DFT results

| compound | symmetry | theory | volume [Å³/atom] |
|---|---|---|---|
| Ba2LuCuO4 | P4/mmm | DFT (r2SCAN) | 18.4 |
| FrFeSe2 | C2/c, #15 | r2SCAN+rVV10 | 33.1 |
| CsSnBi | Pnma, #62 | DFT-PBE | 45.1 |
| NaCrCl2 | P2/c | r2SCAN+rVV10 | 24.9 |
| Zr7Ti | P-6m2, #187 | DFT (r2SCAN) | 22.8 |
| Ac4Cu3IrO12 | C2/m, #12 | DFT (r2SCAN) | 12.7 |
| vacancy-ordered double perovskite Cs2TeI6 | - | HSEsol | 43.8 |
| Cs2KTlF6 | Fm-3m | DFT (r2SCAN) | 20.7 |
| cubic perovskite CsCaCl3 | Pm-3m | r2SCAN+rVV10 | 30.9 |
| La2Co2Te | P6_3/mmc, #194 | DFT (r2SCAN) | 25.7 |
| CeScSbH | I4/mmm, #139 | DFT-PBE | 20.9 |
| TlCuAu4S3 | Ibam, #72 | r2SCAN+rVV10 | 20.9 |